DFT results

1. Hf₃MoSSe₅Te₂ (Pm): LDA calculated electronic band gap 0.0 eV
2. AuBa₂P (Fm-3m), (111)-plane biaxial strain: +0.75%: r2SCAN calculated electronic band gap 0.9 eV
3. Ag₂BiCl₆Tl (R3), (0001)-plane biaxial strain: +1%: DD-PBE0 calculated electronic band gap 4.7 eV
4. Ti₂S₃ (dititanium trisulfide) (Immm): HSE06 calculated electronic band gap 0.0 eV
5. Br₄Cl₂Rb₂Zr (C2/m), +1% uniaxial deformation along [010]: DD-RSH-CAM calculated electronic band gap 5.7 eV
6. Ba2Te2SeS (P1), +2.4% biaxial strain in the (001) plane: PBEsol calculated electronic band gap 0.3 eV
7. NaO₃ (sodium ozonide) (P2₁), at 10 GPa: mBEEF calculated electronic band gap 0.0 eV
8. Ag2InBS4 (I-4), +2% biaxial strain in the (001) plane: sX-LDA calculated electronic band gap 2.0 eV
9. InRh₂Si (P4/mmm), at the lattice parameters of MgRh₂Si: HSE12s calculated electronic band gap 0.0 eV
10. ordered Sc₀.₄In₀.₄Al₀.₂N (R-3m), at 1.5 GPa: optB88-vdW calculated electronic band gap 1.4 eV
11. Ba₅Ca (P4/mmm): rMS-RPBEl calculated electronic band gap 0.0 eV
12. Al₂BaBi₂O₇ (R32), (0001) biaxial strain, ε∥ = +1.5%, ε⊥ = 0: r2SCAN+rVV10 calculated electronic band gap 3.9 eV
13. TlI (thallium monoiodide) (P2₁/m): HSE06 calculated electronic band gap 2.6 eV [experiment: TlI (Cmcm): band gap 2.8 eV]
14. ordered GaAs₀.₂₅Sb₀.₇₅ (P-4m2), at the lattice parameters of Al₄AsSb₃: SCAN calculated electronic band gap 0.0 eV [experiment: unstrained GaAs0.25Sb0.75 (alloy, F-43m): band gap 0.68 eV (polycrystal, 300 K, optical)]
15. AlN₃Sc₂ (I4/mmm), +1.5% uniaxial deformation along [001]: QSGW calculated electronic band gap 1.8 eV
16. ordered Sc₀.₅In₀.₂₅Al₀.₂₅N (Pm), (010)-plane biaxial strain: +1.5%: GW (G0W0@HSE06) calculated electronic band gap 3.1 eV
17. PbMoF6 (R-3): LDA+U+SOC calculated electronic band gap 0.0 eV
18. ordered Au₂AgZn₀.₅Cd₀.₅ (I4/mmm), +3% strain along [110], no Poisson relaxation: HSE03 calculated electronic band gap 0.0 eV
19. H₂O₆P₂Zr (P-3): rVV10 calculated electronic band gap 4.5 eV
20. AuBaCdGe₂ (I-4m2): HSE06 calculated electronic band gap 0.0 eV
21. AgH₂Ti₂ (I4/mmm): r2SCAN calculated electronic band gap 0.0 eV
22. Al₅As₆In (P3m1): LDA calculated electronic band gap 0.9 eV
23. HfGeO₄ (hafnium germanate) (I-4m2): HSE06 calculated electronic band gap 4.7 eV
24. CaSe₄TeZn₄ (Imm2), shear strain of +1.5% between the [100] and [010] directions: DD-r2SCANH+SOC calculated electronic band gap 2.2 eV